Simulation summary

A two-dimensional (2D) nanosheet of PtVSe2Te2 (Cm) (1 ML) was studied in vdW-DF-cx, where its DOS within ~0.2 eV of EF equals 0.500 states/eV per atom, its near-EF spin polarization equals 54.40 % and its highest spin moment of any atom equals 1.049 μ_B.
α-ThSi2-type LaSi2 was studied in GGA-PBEsol, where its DOS within ~0.2 eV of EF equals 0.515 states/eV per atom.
Within PW91, NiPtSiGe(1 0 0) surface (P21) (10.8 Å thick layer) is found to have a DOS within ~0.2 eV of EF of 0.389 states/eV per atom.
Within r²SCAN, the (11-20) surface of BiCu (P63/mmc) (11.1 Å film) is found to have a DOS within ~0.2 eV of EF of 0.479 states/eV per atom.
NbTaHfC3(0 1 0) surface (Imm2) (9.0 Å thick layer) was studied in r2SCAN+rVV10, where its DOS within ~0.2 eV of EF equals 0.226 states/eV per atom.
Within GGA-PBE, a (110) surface slab of ordered Ta0.25Nb0.75 (≈12 Å thick, Nb → Au substitution at the outermost Nb sites) is found to have a DOS within ~0.2 eV of EF of 1.038 states/eV per atom.
Within PBE+D3(BJ), a sheet of HfZrSe2Te2 (Cm) (2 layers) is found to have a DOS within ~0.2 eV of EF of 0.207 states/eV per atom.
Within GGA-PBE, the (001) surface of orthorhombic MnP (Pnma) (5.9 Å film) is found to have a DOS within ~0.2 eV of EF of 0.824 states/eV per atom, a near-EF spin polarization of -37.22 % and a highest spin moment of any atom of 2.288 μ_B.